| crystal | space group | case | method | lowest optical phonon at the zone centre (negative if imaginary) [cm⁻¹] |
|---|---|---|---|---|
| TiSe2 (titanium diselenide) | - | 2D slab | DFT-PBEsol | 136.2 |
| Ti2CoPd | P4/mmm | - | EAM (force field) | 117.1 |
| rhombohedral SrAl2ZrO6 | R32 | - | MACE-MPA-0 (machine-learned potential) | -235.9 |
| rhombohedral AlBi2Se4 | R-3m | - | rVV10 | 19.00 |
| tetragonal GdAu6Si2 | P4/mmm | - | SevenNet-l3i5 (machine-learned potential) | 28.81 |
| tetragonal Al2TeS | P4/mmm | - | DFT-PBEsol | -184.2 |
| trigonal AuSnSb | P3m1 | - | SevenNet-l3i5 (machine-learned potential) | 56.11 |
| rhombohedral KIrS2 | R-3m | - | DFT (LDA) | 118.0 |